| compound | symmetry | functional | L* value | CIELAB a* | CIELAB yellow-blue coordinate b* | chroma C* |
|---|---|---|---|---|---|---|
| SrCuZnGa2 | I-4m2, No. 119 | r²SCAN | 79 | 0.00 | 8 | 8 |
| Ag2Au2Al | Cmc21, No. 36 | r²SCAN | 87 | -1 | 4 | 4 |